| formula | space group | theory | result |
|---|---|---|---|
| plumbous sulfate | I4$_{1}$/a | HSE06 | computed band gap 5.5 eV |
| V$_{5}$Co$_{2}$Ir | P$\bar{4}$m2 | r2SCAN | net spin moment 0.0 μ_B/atom |